DFT results

Sr$_3$CaPtO$_6$ [#167], evaluated at temperature T = 600 K
functional: DFT-r2SCAN
phonon frequency below which 50% of the heat is carried for a grain size of 100 nm: 79 cm-1
phonon frequency below which 90% of the heat is carried for a grain size of 100 nm: 199 cm-1

BaMg2S3 [Immm], at 600 K
functional: DFT-r2SCAN
phonon frequency below which 50% of the heat is carried for a grain size of 100 nm: 124 cm-1
phonon frequency below which 90% of the heat is carried for a grain size of 100 nm: 276 cm-1

SmSF [#129], evaluated at temperature T = 300 K
functional: DFT-r2SCAN
phonon frequency below which 50% of the heat is carried for a grain size of 100 nm: 82 cm-1
phonon frequency below which 90% of the heat is carried for a grain size of 100 nm: 233 cm-1

SrNiP$_2$O$_7$ [#14], evaluated at temperature T = 600 K
functional: r2SCAN+U
phonon frequency below which 50% of the heat is carried for a grain size of 100 nm: 61 cm-1
phonon frequency below which 90% of the heat is carried for a grain size of 100 nm: 193 cm-1

Sr$_5$SnTe$_6$ [#12], evaluated at temperature T = 300 K
functional: r2SCAN+rVV10
phonon frequency below which 50% of the heat is carried for a grain size of 100 nm: 47 cm-1
phonon frequency below which 90% of the heat is carried for a grain size of 100 nm: 98 cm-1

MgGa2Se4 [I-4], at 300 K
functional: r2SCAN+rVV10
phonon frequency below which 50% of the heat is carried for a grain size of 100 nm: 49 cm-1
phonon frequency below which 90% of the heat is carried for a grain size of 100 nm: 100 cm-1

Ba3Ge6O9N4 [P3], at 600 K
functional: DFT-r2SCAN
phonon frequency below which 50% of the heat is carried for a grain size of 100 nm: 44 cm-1
phonon frequency below which 90% of the heat is carried for a grain size of 100 nm: 214 cm-1

NdPS [#62], evaluated at temperature T = 300 K
functional: DFT-r2SCAN
phonon frequency below which 50% of the heat is carried for a grain size of 100 nm: 76 cm-1
phonon frequency below which 90% of the heat is carried for a grain size of 100 nm: 156 cm-1